Calculations on InGa$_3$As$_3$Sb [Amm2] (+4.5% [010]/[100] shear strain) with SevenNet-0 (machine-learned potential) yield an energy relative to the unstrained cell of 2.573 meV/atom and a shear stress of 0.682 GPa.

Calculations on LaYAl2O6 [P4/mmm] (+1.5% biaxial strain in the (001) plane) with GGA-PBE yield a lattice constant a of 5.416 Å, a lattice constant c of 3.726 Å, a density of 5.740 g/cm³, a mean distance to the nearest neighbour of 2.046 Å, a shortest distance from O to its first shell of neighbours of 1.863 Å and a longest distance from O to its first shell of neighbours of 1.915 Å.